DFT results

According to HSE06, L12-ordered Au₃Cu ((110) in-plane biaxial strain of +1%) (remark: without LO-TO splitting) has a highest phonon wavenumber at q = 0 (without LO–TO splitting) of 156 1/cm.

At the r2SCAN level, Ba2ZnO3 (space group Immm) (remark: without LO-TO splitting) shows a highest phonon wavenumber at q = 0 (without LO–TO splitting) of 424 1/cm.

According to Hartree-Fock, KLa₂NbO₆ (space group C2/m, monoclinic) ((010) in-plane biaxial strain of +3%) (remark: without LO-TO splitting) has a highest phonon wavenumber at q = 0 (without LO–TO splitting) of 851 1/cm.

According to HSE06+D3, Mg₂Al₂Se₃Te₂ (space group P3̄m1, trigonal) (remark: without LO-TO splitting) has a highest phonon wavenumber at q = 0 (without LO–TO splitting) of 475 1/cm.

At the HSE06 level, Ca₄Pt (space group Pm3̄m, cubic) (remark: without LO-TO splitting) shows a highest phonon wavenumber at q = 0 (without LO–TO splitting) of 208 1/cm.

At the PET-OMat-S (machine-learned potential) level, Sc2Zr2FeRuCo2 (space group I4mm) (-1.2% biaxial strain in the (001) plane) (remark: without LO-TO splitting) shows a highest phonon wavenumber at q = 0 (without LO–TO splitting) of 297 1/cm.

According to GFN1-xTB (tight binding), B2NP (space group Pmc21) (remark: without LO-TO splitting) has a highest phonon wavenumber at q = 0 (without LO–TO splitting) of 922 1/cm.

According to PBEsol, Hf2MoAg (space group P4/mmm) (remark: without LO-TO splitting) has a highest phonon wavenumber at q = 0 (without LO–TO splitting) of 200 1/cm.

According to MACE-MPA-0 (machine-learned potential), Ag₂PbSe₂O₈ (space group R3̄m, rhombohedral) (remark: without LO-TO splitting) has a highest phonon wavenumber at q = 0 (without LO–TO splitting) of 787 1/cm.

According to PBEsol, PtAl5 (space group I4/mcm) (remark: without LO-TO splitting) has a highest phonon wavenumber at q = 0 (without LO–TO splitting) of 455 1/cm.

According to r2SCAN, CuSnBi (space group P6₃mc, hexagonal) (at 4 GPa) (remark: without LO-TO splitting) has a highest phonon wavenumber at q = 0 (without LO–TO splitting) of 185 1/cm.

According to PBEsol, VIr₂Zn (space group P4/mmm, tetragonal) (remark: without LO-TO splitting) has a highest phonon wavenumber at q = 0 (without LO–TO splitting) of 293 1/cm.